formula & case & functional & Si–As(leaving group) Wiberg bond index & IAO charge on the central Si atom [e] & IAO charge on the leaving As [e] \\
\hline
third transition state in the aqueous cleavage of the Si-As bond of SiH2(OH)-AsH2 (a cluster model of arsenic-doped silicon) by HF with H3O⁺ & 3 further explicit waters, etchant at 1 mol/L, its parts already together, associative path; at this point: H transfer & ωB97M-V/SMD//B3LYP-D4 & 0.71 & 1.16 & 0.41 \\